{"compound": "CH4 at the H-terminated 4H-SiC(000-1) surface, one H atom per topmost C", "system": "coverage 1.02 per nm², intact", "method": "r2SCAN+rVV10", "nearest nonbonded approach of adsorbate C to surface H [Å]": 3.05, "largest adsorption-induced change in C-H bond length [Å]": 0.001}